CsHg2Br5 (space group P21/m) / r2SCAN+rVV10 / bulk modulus K: 16 GPa